Simulation summary

Q: What does SevenNet-l3i5 (machine-learned potential) give for CoCu2Sc (P4/mmm) (remark: without LO-TO splitting)?
A: The highest optical phonon frequency at Γ is 257 cm⁻¹.

Task: estimate the MACE-MPA-0+D3(BJ) (machine-learned potential) result for Ba2Ca2AsBiS (I4mm) (remark: without LO-TO splitting).
Answer: highest optical phonon frequency at Γ 370 cm⁻¹

Task: estimate the MACE-MPA-0 (machine-learned potential) result for CsCuBr3 (P63/mmc) (remark: without LO-TO splitting).
Answer: highest optical phonon frequency at Γ 146 cm⁻¹

Q: What does PET-OMat-S (machine-learned potential) give for CaSrPBr (R3m) (remark: without LO-TO splitting)?
A: The highest optical phonon frequency at Γ is 245 cm⁻¹.

Task: estimate the PET-MAD-S 1.6+D3(BJ) (machine-learned potential) result for BeHg2ZnTe4 (P-4m2) (remark: without LO-TO splitting).
Answer: highest optical phonon frequency at Γ 426 cm⁻¹

Task: estimate the SevenNet-0 (machine-learned potential) result for Ba5Sb2OSe (P4/mmm) (remark: without LO-TO splitting).
Answer: highest optical phonon frequency at Γ 241 cm⁻¹

Task: estimate the MACE-MPA-0 (machine-learned potential) result for SnFe2BaO6 (P4/mmm) (remark: without LO-TO splitting).
Answer: highest optical phonon frequency at Γ 528 cm⁻¹

Q: What does PET-OMat-S (machine-learned potential) give for TaRh2Al5 (I4/mmm) (remark: without LO-TO splitting)?
A: The highest optical phonon frequency at Γ is 351 cm⁻¹.